PET-OMat-S (machine-learned potential) gives TiTaRu2Ga4 (P4mm) an average volume per atom of 16.1 Å³/atom.
PET-OMAD-S (machine-learned potential) gives Y5ScNi2Zn4 (C2/m, No. 12) (+2% equibiaxial strain in (001)) an average volume per atom of 20.6 Å³/atom.